First-principles data

Crystal, Functional, E − E_start [eV]
"Si: the Si(001) surface with 1 Cl and 2 H added, structure 60e30d", PBEsol, -5.88